First-principles data

Formula, Symmetry, System, Theory, Result
MoRuB4(012) surface, #59, -, r2SCAN, surface energy per unit area 2.99 J/m2
dysprosium sesquioxide, #206, temperature: 300, "Boltzmann equation in PET-OMat, on a structure that the potential relaxed and DFT didn't", "fractional contribution of the wave-like channel to κph at T = 300 K from the BTE using a machine-learning potential (MLP) 8.00 %; τ_4ph⁻¹/τ_tot⁻¹ for heat-carrying phonons at T = 300 K (machine-learned potential, Boltzmann equation) 3.0 %; Λ50 at 300 K (phonon BTE, MLIP) 138.9 nm; κph(300 K) along a from Boltzmann transport with a machine-learned force field 10.68 W/(m K); BTE-calculated LTC along the b axis at 300 K using a machine-learning force field (MLFF) 10.68 W/(m K); lattice thermal conductivity along [001] at 300 K obtained by solving the BTE with MLIP force constants 10.68 W/(m K)"